According to TASK, interstitial H near the interface of amorphous ZrO2 on amorphous Al2O3 (0.6 Å into the amorphous Al2O3 from interface 1, bonded to 1 O at charge +1, bonded to 1 Al + 1 Zr at charge -1) (remark: one site in one model; shallow levels aren't counted) has a thermodynamically stable charge state with EF at the valence band maximum of amorphous ZrO2 of 1 e and a stable charge q with the Fermi energy at the amorphous ZrO2 conduction-band edge of -1 e.